{"compound": "triclinic TiAgF₆", "space_group": "P1̄, No. 2", "method": "WC", "largest local magnetic moment (spin contribution) [μB]": 0.572}
{"compound": "hexagonal Tb₂O₃", "method": "hybrid DFT (HSE06)", "largest local magnetic moment (spin contribution) [μB]": 5.913}
{"compound": "triclinic NiTa₂F₁₂", "space_group": "P1̄, No. 2", "method": "HSE03", "largest local magnetic moment (spin contribution) [μB]": 1.810}
{"compound": "monoclinic VSn₄Se₁₀", "space_group": "C2/m, No. 12", "method": "HSE03", "largest local magnetic moment (spin contribution) [μB]": 1.868}
{"compound": "monoclinic Na₂NiSnO₄", "space_group": "P2/m, No. 10", "method": "DFT (r2SCAN)", "largest local magnetic moment (spin contribution) [μB]": 1.649}
{"compound": "monoclinic Ni₂VPO₇", "space_group": "Cm, No. 8", "system": "Cr substituting for Ni, 1 in 6", "method": "DFT (r2SCAN)", "remark": "doubtful: two programs disagree under PBEsol", "largest local magnetic moment (spin contribution) [μB]": 2.516}
{"compound": "perovskite SmVO₃", "method": "hybrid DFT (HSE06)", "largest local magnetic moment (spin contribution) [μB]": 5.037}
{"compound": "MnSb2O6", "space_group": "P-31m", "system": "(11-20) surface, 5.2 Å film", "method": "hybrid DFT (HSE06)", "remark": "doubtful: the cell's symmetry or starting geometry may have kept it from a lower structure", "largest local magnetic moment (spin contribution) [μB]": 2.740}
{"compound": "orthorhombic Ba₂VO₄", "space_group": "Fmmm, No. 69", "method": "DFT (r2SCAN)", "largest local magnetic moment (spin contribution) [μB]": 0.975}
{"compound": "monoclinic VMoS₂Se₂", "space_group": "Cm, No. 8", "method": "HSE06+D3(BJ)", "largest local magnetic moment (spin contribution) [μB]": 1.218}
{"compound": "spinel Ni₂GeO₄", "system": "Mn substituting for Ge, 1 in 8", "method": "DFT (r2SCAN)", "remark": "doubtful: the result may have an error that comes from the set-up or the analysis", "largest local magnetic moment (spin contribution) [μB]": 3.139}
{"compound": "orthorhombic MgSiN₂", "space_group": "Pna2₁, No. 33", "system": "Re substituting for Mg, 25% Re", "method": "MVS", "remark": "doubtful: differences from other cells or methods may come from unequal k-meshes, smearings or other settings", "largest local magnetic moment (spin contribution) [μB]": 0.670}
{"compound": "monoclinic FeF₂", "space_group": "C2/m, No. 12", "system": "(110) face, 12.0 Å film", "method": "HISS", "remark": "not the ground state", "largest local magnetic moment (spin contribution) [μB]": 3.670}
{"compound": "orthorhombic ZrUS₂Se₂", "space_group": "Pmn2₁, No. 31", "method": "hybrid DFT (HSE06)", "largest local magnetic moment (spin contribution) [μB]": 1.842}
{"compound": "Rb2ReBr6", "space_group": "Fm-3m", "method": "DFT (r2SCAN)", "remark": "not the ground state", "largest local magnetic moment (spin contribution) [μB]": 2.203}
{"compound": "double perovskite In₂MnNiO₆", "system": "(010) face, 8.0 Å film", "method": "DFT (PBEsol)", "largest local magnetic moment (spin contribution) [μB]": 2.628}
{"compound": "tetragonal Tl₂MnSnTe₄", "space_group": "I4̄2m, No. 121", "system": "(100) face, 8.4 Å film", "method": "hybrid DFT (HSE06)", "remark": "not the ground state", "largest local magnetic moment (spin contribution) [μB]": 4.639}
{"compound": "Fe9S8", "space_group": "Fm-3m", "method": "hybrid DFT (HSE06)", "largest local magnetic moment (spin contribution) [μB]": 3.011}
{"compound": "Li3CeBi2", "space_group": "P-3m1", "method": "SCAN+rVV10", "largest local magnetic moment (spin contribution) [μB]": 1.026}
{"compound": "Mg3VO4", "space_group": "Pm-3m", "method": "LAK", "largest local magnetic moment (spin contribution) [μB]": 2.583}
{"compound": "VPtSe₄", "system": "2D form", "method": "DFT (PBEsol)", "remark": "doubtful: the moment doesn't fit the electron count, so bands are partly filled on this k-mesh", "largest local magnetic moment (spin contribution) [μB]": 0.894}
{"compound": "cubic K₂MnH₆", "space_group": "Fm3̄m, No. 225", "system": "(110) face, 8.6 Å film", "method": "r²SCAN+rVV10", "largest local magnetic moment (spin contribution) [μB]": 2.567}
{"compound": "M'-type YTaO₄", "system": "Ru substituting for Ta, 1 in 4", "method": "DFT (r2SCAN)", "remark": "doubtful: differences from other cells or methods may come from unequal k-meshes, smearings or other settings", "largest local magnetic moment (spin contribution) [μB]": 1.641}
{"compound": "V₂CdBr₆", "system": "2D form", "method": "DFT (r2SCAN)", "largest local magnetic moment (spin contribution) [μB]": 2.714}